Calculated properties

PBEsol predicts that hexagonal Ba₂H₃NO₆ (P6̄2m) (uniaxially strained by +2% along [0001], zero transverse strain) has an average nearest-neighbor distance ⟨dNN⟩ of 1.375 Å, a shortest Ba nearest-neighbour distance of 2.783 Å and a distance from barium to the furthest atom in its first coordination sphere of 3.060 Å.

PBEsol gives Ga2AlPAs2 (Pm) (+2% biaxial strain in the (001) plane, other dimensions held) an average nearest-neighbor distance ⟨dNN⟩ of 2.433 Å, a shortest Al nearest-neighbour distance of 2.440 Å and a distance from aluminum to the furthest atom in its first coordination sphere of 2.475 Å.

PBEsol predicts that a freestanding sheet of gallium monoselenide (fixed GaS cell) has an average nearest-neighbor distance ⟨dNN⟩ of 2.428 Å, a thickness t measured between outermost atomic centres of 4.955 Å and an average of the 3 shortest interatomic distances from the Se site of 2.428 Å.

PBE gives orthorhombic In₂GaPSb₂ (Imm2) (+3.6% shear deformation between [100] and [001]) an average nearest-neighbor distance ⟨dNN⟩ of 2.589 Å, a shortest In nearest-neighbour distance of 2.585 Å and a distance from indium to the furthest atom in its first coordination sphere of 2.866 Å.

PBE predicts that tetragonal hafnium(IV) oxide (P4₂/mnm) (fixed VO₂ cell) has an average nearest-neighbor distance ⟨dNN⟩ of 1.919 Å and an average of the 6 shortest interatomic distances from the Hf site of 1.933 Å.

PBE gives tetragonal Li₆ZnO₄ (P4₂/nmc) (under biaxial strain of +1.5% in the (001) plane, other dimensions fixed) an average nearest-neighbor distance ⟨dNN⟩ of 1.961 Å, a shortest O nearest-neighbour distance of 1.931 Å and a distance from oxygen to the furthest atom in its first coordination sphere of 2.141 Å.

PBE gives tetragonal ScHf₂TaO₈ (I4̄) (remark: doubtful) an average nearest-neighbor distance ⟨dNN⟩ of 2.010 Å, a cell parameter along the c axis of 10.45 Å and an average distance from the Hf site to its first coordination shell of 2.154 Å.

PBE gives a freestanding sheet of Zr₃S₅Te an average nearest-neighbor distance ⟨dNN⟩ of 2.609 Å, a thickness t measured between outermost atomic centres of 3.339 Å, a unit-cell parameter a of 6.466 Å and an average of the 5 shortest interatomic distances from the Zr site of 2.571 Å.

PBEsol gives TaSi2 (P6222) (on the lattice of TaGe2) an average nearest-neighbor distance ⟨dNN⟩ of 2.642 Å and an average of the 10 shortest interatomic distances from the Si site of 2.772 Å.

PBEsol gives a freestanding sheet of BiSb₃Se₆ an average nearest-neighbor distance ⟨dNN⟩ of 2.805 Å, a thickness t measured between outermost atomic centres of 6.901 Å, a unit-cell parameter a of 4.023 Å, a cell length b of 6.982 Å and an average distance from the Se site to its first coordination shell of 2.895 Å.

PBE gives monoclinic KFeSSe (Cc) (under biaxial strain of +3.6% in the (001) plane, other dimensions fixed) (remark: not the ground state) an average nearest-neighbor distance ⟨dNN⟩ of 2.515 Å, a shortest Se nearest-neighbour distance of 2.340 Å and a distance from selenium to the furthest atom in its first coordination sphere of 2.352 Å.

r2SCAN predicts that monoclinic HfVO₄ (Pc) (under biaxial strain of -3% in the (001) plane, other dimensions fixed) has an average nearest-neighbor distance ⟨dNN⟩ of 1.864 Å, a shortest O nearest-neighbour distance of 1.782 Å and a distance from oxygen to the furthest atom in its first coordination sphere of 2.201 Å.

PBE gives B-phase vanadium(IV) oxide (under biaxial strain of +1.6% in the (001) plane, other dimensions fixed) an average nearest-neighbor distance ⟨dNN⟩ of 1.827 Å, a shortest O nearest-neighbour distance of 1.701 Å and a distance from oxygen to the furthest atom in its first coordination sphere of 2.128 Å.

PBEsol predicts that orthorhombic ordered Ga₀.₅Al₀.₅N (Pmc2₁) (fixed InAlN₂ cell) has an average nearest-neighbor distance ⟨dNN⟩ of 2.005 Å and an average of the 4 shortest interatomic distances from the Ga site of 2.055 Å.

r2SCAN predicts that GaB2N2P (P3m1) (on the lattice of AlB2N2P) has an average nearest-neighbor distance ⟨dNN⟩ of 1.646 Å and an average of the 3 shortest interatomic distances from the Ga site of 1.892 Å.

PBE gives orthorhombic ordered GaP₀.₂₅As₀.₅Sb₀.₂₅ (Amm2) (fixed In₄PAs₂Sb cell) an average nearest-neighbor distance ⟨dNN⟩ of 2.629 Å and an average of the 4 shortest interatomic distances from the Ga site of 2.706 Å.

PBEsol gives Al2AsSb (P3m1) (on the lattice of Ga2AsSb) an average nearest-neighbor distance ⟨dNN⟩ of 2.507 Å and an average of the 4 shortest interatomic distances from the Al site of 2.555 Å.

PBEsol predicts that a sheet of SrBiO2F has an average nearest-neighbor distance ⟨dNN⟩ of 2.256 Å, a thickness t measured between outermost atomic centres of 9.157 Å, a unit-cell parameter a of 3.539 Å and an average distance from the O site to its first coordination shell of 2.404 Å.

PBE predicts that monoclinic GdGa₃O₆ (Cm) (under biaxial strain of +3.6% in the (001) plane, other dimensions fixed) has an average nearest-neighbor distance ⟨dNN⟩ of 1.949 Å, a shortest O nearest-neighbour distance of 1.840 Å and a distance from oxygen to the furthest atom in its first coordination sphere of 2.349 Å.

PBE gives monoclinic HfWMo₂N₄ (P2/m) (+4.5% shear deformation between [010] and [100]) an average nearest-neighbor distance ⟨dNN⟩ of 2.197 Å, a shortest W nearest-neighbour distance of 2.187 Å and a distance from tungsten to the furthest atom in its first coordination sphere of 2.195 Å.

PBE gives wurtzite copper monochloride (under biaxial strain of +2% in the (0001) plane, other dimensions fixed) an average nearest-neighbor distance ⟨dNN⟩ of 2.380 Å, a shortest Cu nearest-neighbour distance of 2.380 Å and a distance from copper to the furthest atom in its first coordination sphere of 2.390 Å.

PBEsol predicts that Mn3Pt3Ni2 (P4mm) (on the lattice of Mn3Co3Ni2) has an average nearest-neighbor distance ⟨dNN⟩ of 2.348 Å and an average of the 12 shortest interatomic distances from the Pt site of 2.518 Å.

rev-vdW-DF2 predicts that trigonal Ge₂As₂Te₅ (P3̄m1) (under biaxial strain of +2.4% in the (0001) plane, other dimensions fixed) has an average nearest-neighbor distance ⟨dNN⟩ of 2.953 Å, a shortest As nearest-neighbour distance of 2.889 Å and a distance from arsenic to the furthest atom in its first coordination sphere of 3.069 Å.

rev-vdW-DF2 gives monoclinic manganese thiophosphate (C2/m) (+3.6% shear deformation between [010] and [100]) an average nearest-neighbor distance ⟨dNN⟩ of 2.143 Å, a shortest Mn nearest-neighbour distance of 2.548 Å and a distance from manganese to the furthest atom in its first coordination sphere of 2.594 Å.

PBE gives tetragonal CrFeZnIn (P4mm) (fixed CrFeZnAl cell) an average nearest-neighbor distance ⟨dNN⟩ of 2.547 Å and an average of the 14 shortest interatomic distances from the In site of 2.809 Å.

rVV10 gives WS2 (P63/mmc) (on the lattice of WSe2) an average nearest-neighbor distance ⟨dNN⟩ of 2.475 Å and an average of the 3 shortest interatomic distances from the S site of 2.475 Å.

PBEsol predicts that orthorhombic HfCr₃N₄ (Cmmm) (fixed HfTi₃N₄ cell) has an average nearest-neighbor distance ⟨dNN⟩ of 2.115 Å and an average of the 6 shortest interatomic distances from the Cr site of 2.127 Å.

PBE gives rhombohedral ordered NiGe₀.₂₅Si₀.₇₅ (R3) (under biaxial strain of -3% in the (0001) plane, other dimensions fixed) an average nearest-neighbor distance ⟨dNN⟩ of 2.339 Å, a shortest Ge nearest-neighbour distance of 2.424 Å and a distance from germanium to the furthest atom in its first coordination sphere of 2.444 Å.

rev-vdW-DF2 predicts that trigonal NbPt₂Se₆ (P3̄m1) (+3.6% shear deformation between [11̄00] and [0001]) has an average nearest-neighbor distance ⟨dNN⟩ of 2.558 Å, a shortest Pt nearest-neighbour distance of 2.511 Å and a distance from platinum to the furthest atom in its first coordination sphere of 2.522 Å.

PBEsol predicts that hexagonal Fe₃C₂Ge (P6₃/mmc) (fixed Ti₃C₂Ge cell) has an average nearest-neighbor distance ⟨dNN⟩ of 2.131 Å and an average distance from the Fe site to its first coordination shell of 2.028 Å.

PBE predicts that monoclinic Sb₄GaVO₁₀ (Cm) (under biaxial strain of -2.4% in the (001) plane, other dimensions fixed) has an average nearest-neighbor distance ⟨dNN⟩ of 1.901 Å, a shortest V nearest-neighbour distance of 1.718 Å and a distance from vanadium to the furthest atom in its first coordination sphere of 1.730 Å.

PBE gives hexagonal molybdenum monocarbide (P6₃/mmc) (fixed MoN cell) an average nearest-neighbor distance ⟨dNN⟩ of 2.176 Å and an average of the 6 shortest interatomic distances from the C site of 2.176 Å.